DFT results

Crystal; System; Method; Mean bond length from Zr to the ligand's O on N [Å]; Zr–N(ligand amine) distance (mean) [angstrom]; Mean Zr–O(hydroxo) distance [angstrom]; Zr–water bond distance (avg.) [angstrom]; nHB donated to outer-shell waters; no. of H-bonds accepted from outer H₂O
aqueous [Zr(NH2O)(OH)(H2O)5]²⁺ ion; "dodecahedral, singlet, ligand bound by 1 O on N and 1 amine N; ligand, in any protonation state: hydroxylamine"; B3LYP-D4/C-PCM with 12 explicit outer waters; 2.081; 2.254; 2.038; 2.281; 9; 2